formula; system; theory; remark; in-plane IR intensity per cell (x + y) [km/mol]
(101) surface of α-cristobalite SiO2 with 4.9 Q³ silanols/nm²; "band of the antisymmetric N-C stretch of CH3 bonded to N (mixed with the rock of CH3 bonded to N; 2 modes per cell) at the reacting site after the step O-SiMe3* + SiH(NMe2)3 → O-SiH(NMe2)2* + SiMe3(NMe2) (earlier: SiMe3(NMe2) binds at O-H and loses NMe2 as HNMe2), 1.6 nm² cell"; DFT (PBEsol); "not checked against measurements; the product may have lower forms; rough, from few k-points"; 100